Calculated properties

1. N3 Nb4 (I4/mmm), Cl interstitial migration, on the way Cl takes a site of N and pushes that atom out, at the highest saddle for diffusion in three dimensions, Cl next to 4 Nb and 2 N, host Nb/N displaced off the lattice sites: r²SCAN shortest Cl-Nb distance 2.20 Å, shortest Cl-N distance 2.50 Å, distance of Cl from the nearest ideal Nb site (a vacated one) 1.44 Å, distance of Cl from the nearest vacated N site 1.6 Å, length of Cl's hop 3.10 Å